Calculated properties

Q: What does r²SCAN+DMFT at 600 K with a fixed double counting, paramagnetic give for full-Heusler AlMnNi₂ (double counting: fixed, kelvin: 600)?
A: The PM-state E_gap (DMFT) is 0.0 eV, the largest persistent on-site moment along one axis in the paramagnetic DMFT solution is 3.30 μB and the largest unscreened (instantaneous) local moment along one axis within DMFT is 3.53 μB.

Q: What does r2SCAN give for Sc₅N₄ [C2/m, no. 12]?
A: The bulk modulus K is 168 GPa.

Q: What does r2SCAN give for Au₅Pd₇ [P4̄m2, no. 115]?
A: The average volume per atom is 16.0 A^3/atom.

Task: estimate the r2SCAN result for HfY₄N₅ [R3̄m, no. 166].
Answer: magnetic moment per atom 0.00 Bohr magnetons per atom

Task: estimate the r2SCAN result for the (101) surface of β1-NiZn [P4/mmm].
Answer: H₂O adsorption energy (r2SCAN) -0.32 eV, NH₃ adsorption energy (r2SCAN) -0.73 eV and ΔEad(H₂O) − ΔEad(NH₃) from DFT with r²SCAN 0.406 eV

Q: What does r2SCAN give for the Co₂Fe₇(011̄3) surface [P3̄m1, no. 164]?
A: The E_surf is 2.61 J m⁻².

Task: estimate the r²SCAN+rVV10 result for ZrZnN₂ [I4₁/amd, no. 141].
Answer: magnetic moment per atom 0.00 Bohr magnetons per atom

Task: estimate the G0W0 with spin-orbit coupling result for AgPS [Pnma, no. 62].
Answer: calculated bandgap 1.00 eV

Task: estimate the r²SCAN+U+rVV10 result for CuC₄H₄O₄·H₂O [Pmn2₁, no. 31].
Answer: average volume per atom 8.7 A^3/atom

Q: What does r2SCAN give for Np3Ni8Zn [R-3m]?
A: The average volume per atom is 14.4 A^3/atom.

Q: What does r2SCAN give for Zn₂Pd₃Sc [Cmmm, no. 65]?
A: The formation energy is -0.72 eV/atom.

Q: What does r2SCAN give for the cubic calcium titanium trioxide(001) surface [Pm3̄m, no. 221] (remark: perhaps lowered by a distortion)?
A: The E_surf is 1.19 J m⁻².

Q: What does r²SCAN+rVV10 give for Bi₃La₄Se [P2/c, no. 13]?
A: The average volume per atom is 34.3 A^3/atom.

Task: estimate the LDA result for Hf₅O₂N₅ [C2/m, no. 12].
Answer: magnetic moment per atom 0.00 Bohr magnetons per atom

Q: What does r2SCAN give for Cu₃BiSe₄ [I4̄2m, no. 121]?
A: The ρ is 6.36 g/cc, the E_hull (compound itself excluded from the hull) is 38 meV per atom, the cohesion energy is 3.24 eV/atom and the N(EF) is 0.56 per eV per atom.

Task: estimate the HSE06 result for CoSrOS [P6₃mc, no. 186].
Answer: calculated minimum direct energy gap 3.46 eV

Task: estimate the r2SCAN result for a neutral copper vacancy defect (Vac_Cu) in Ga₂Cu₂Se₃S [C2, no. 5] (Cu-rich).
Answer: defect formation energy 0.28 eV

Q: What does r2SCAN give for Pt₃Co₇ [C2/m, no. 12]?
A: The ρ is 13.32 g/cc, the E_hull (compound itself excluded from the hull) is 41 meV per atom, the cohesion energy is 5.09 eV/atom and the N(EF) is 0.70 per eV per atom.

Task: estimate the r2SCAN result for InNbNi₂ [Fm3̄m, no. 225].
Answer: magnetic moment per atom 0.00 Bohr magnetons per atom

Q: What does r2SCAN give for AgCu₉ [Pmmm, no. 47]?
A: The shear modulus G is 49 GPa and the tensile modulus is 132 GPa.

Q: What does r2SCAN give for the Ga₂Mn₄Tc₃(011̄) surface [P1̄, no. 2]?
A: The E_surf is 1.87 J m⁻².

Task: estimate the r2SCAN result for GaMnRbF₆ [P312, no. 149] (remark: the magnetic order is undecided).
Answer: magnetic moment per atom 0.56 Bohr magnetons per atom

Task: estimate the HSE06, as a correction to r²SCAN+rVV10 result for the Mo₂AuBiO₈(010) surface [C2/m, no. 12].
Answer: IP_HSE06 5.66 eV and HSE06 electron affinity 2.86 eV

Task: estimate the r2SCAN result for CuSiO3 [Pmma].
Answer: formation energy -2.06 eV/atom